1. orthorhombic Hf3CN2 [Immm]: PBEsol near-Fermi-level density of states (DOS, window half-width ≈ 0.2 eV) 0.257 states/eV per atom, modulus of rigidity (Hill average) 187.3 GPa, Hill Young's modulus EH 456.9 GPa, Voigt-Reuss-Hill Poisson ratio ν_VRH 0.220, longitudinal wave velocity of the polycrystalline aggregate 6.187 km/s, vt (polycrystal) 3.708 km/s
2. hexagonal ordered Hf2In0.5Ga0.5N [P-6m2]: HSE06 near-Fermi-level density of states (DOS, window half-width ≈ 0.2 eV) 0.267 states/eV per atom
3. monoclinic ordered Ta0.5Nb0.5W [P2/m]: HSE06 near-Fermi-level density of states (DOS, window half-width ≈ 0.2 eV) 0.643 states/eV per atom, average Fermi velocity 6.135 10⁵ m/s
4. cubic ZnCa3 [Pm-3m], lattice fixed to that of Ca3Mg: r2SCAN near-Fermi-level density of states (DOS, window half-width ≈ 0.2 eV) 1.041 states/eV per atom